Simulation summary

At the MGGAC level, Ba2ZnO3 (space group Immm) (+2% uniaxial strain along [100]) (remark: doubtful) shows a directional harmonic mean hole mass ⟨1/mh*⟩⁻¹ of 1.669 mₑ.